Simulation summary

K3Mn2O8 [R-3m, rhombohedral]
functional: r²SCAN+U
interband ε2 (3 eV): 2.5
interband ε2 (5 eV): 3.5

Ti4Pd2Pt3 [C2/m, monoclinic]
functional: r2SCAN meta-GGA
field gradient Vzz (Pd): 9.99 ×10²¹ V/m²
field gradient's asymmetry (Pd): 0.20
quadrupole coupling size (Pd): 159 MHz
highest NQR line (Pd): 47.5 MHz

(NH4)2NaCrF6 [Fm-3m]
functional: r²SCAN+U
site moments (Cr): 2.39 μB

Co2TaGa [Fm-3m, cubic]
functional: r2SCAN meta-GGA
reflectance (450 nm): 53 %
reflectance (550 nm): 56 %
reflectance (633 nm): 46 %
reflectance (650 nm): 46 %

ScPdPtAl [F-43m, cubic]
functional: r2SCAN meta-GGA
shear modulus: 39.2 GPa
Young's modulus: 109 GPa
Poisson ratio: 0.39
density: 9.73 g/cm³
hydrostatic bulk modulus: 158 GPa
universal anisotropy index: 0.93

MnPdCu4 [C2/m, monoclinic]
functional: r2SCAN meta-GGA
states at the Fermi level per eV per atom of its element (Mn 3d): 0.30
states at the Fermi level per eV per atom of its element (Pd 4d): 0.18
states at the Fermi level per eV per atom of its element (Cu 3d): 0.094

WF5 [C2/c]
functional: r²SCAN+U+rVV10
elastic constant (C44): 2.7 GPa
elastic constant (C55): 22.1 GPa
elastic constant (C66): 11.4 GPa
elastic constant (C15): 4.0 GPa
elastic constant (C25): 0.5 GPa
elastic constant (C35): 21.8 GPa

AgMgRuF6 [P-31c]
functional: r2SCAN meta-GGA
electron mass (in the ab plane): 21 m_e

HfTaSi2As2 [P4mm, tetragonal]
functional: r2SCAN meta-GGA
mean Bader charge (Hf): 1.62 e
mean Bader charge (Ta): 1.30 e
mean Bader charge (Si): -0.53 e
mean Bader charge (As): -0.94 e

ScAuGaAl [Pmmm]
functional: r2SCAN meta-GGA
mean Bader charge (Sc): 1.49 e
mean Bader charge (Au): -1.67 e
mean Bader charge (Ga): -0.52 e
mean Bader charge (Al): 0.70 e

CuTaS3 [Pnma, orthorhombic]
functional: r2SCAN meta-GGA
electron density of states mass: 2.8 m_e
effective density of conduction states at 300 K: 1.2e+20 per cm³
distance to the next conduction band: 0.00 eV
hole mass: 1.6 m_e
hole density of states mass: 3.4 m_e
effective density of valence states at 300 K: 1.6e+20 per cm³

Ba2Ag5Ga3 [P-4m2, tetragonal]
functional: r2SCAN meta-GGA
states at the Fermi level: 0.39 per eV per atom

Ca2NiRhSn4 [Amm2, orthorhombic]
functional: r2SCAN meta-GGA
states at Fermi level with spin-orbit coupling: 0.38 per eV per atom

TmCuW2O8 [P2/c, monoclinic]
functional: r2SCAN meta-GGA
elastic constant (C44): 31.3 GPa
elastic constant (C55): 42.3 GPa
elastic constant (C66): 57.9 GPa
elastic constant (C15): -9.1 GPa
elastic constant (C25): 28.8 GPa
elastic constant (C35): -4.0 GPa

GaHfSe [P4/nmm, tetragonal]
functional: r2SCAN meta-GGA
interband ε2 (3 eV): 9.5
interband ε2 (5 eV): 12

Sr2Y2Cu2O7 [Ima2, orthorhombic]
functional: r²SCAN+U
energy above hull: 75 meV/atom
density: 5.57 g/cm³